Computed values

Task: estimate the PET-OMat-S (machine-learned potential) result for the (110) facet of CdGeN2 (#122) (t_film = 6.9 Å).
Answer: surface energy 1.4 J/m2

Q: What does LDA+U give for the (110) surface of Rb2VF2Cl4 (C2/m) (5.6 Å film)?
A: The largest spin moment on one atom is 1.014 μB.

Task: estimate the r2SCAN meta-GGA result for the (10-10) facet of Y3CuGa2Al3 (#189) (t_film = 17.9 Å).
Answer: density of states within about 0.2 eV of the Fermi level 0.376 states/eV per atom

Task: estimate the r2SCAN meta-GGA result for Sc3Ag2Ga4 (#12).
Answer: formation energy -0.5 eV/atom

Q: What does PET-OMat-S (machine-learned potential) give for Si substituting for Ga (12-fold site) in ScPt2Ga7 (Fmmm) (1 in 21)?
A: The substitution energy is 0.5 eV.

Task: estimate the HISS result for the (100) facet of Au3Ag5 (#119) (t_film = 8.1 Å).
Answer: theoretical band gap 0.0 eV

Q: What does PET-OMat-S (machine-learned potential) give for Te_{S} in B1 YS (on 1 of 16 sublattice sites)?
A: The substitution energy is 2.0 eV.

Task: estimate the r2SCAN meta-GGA result for the (101) facet of V5Pt4Ni (#123) (t_film = 10.5 Å).
Answer: work function 4.4 eV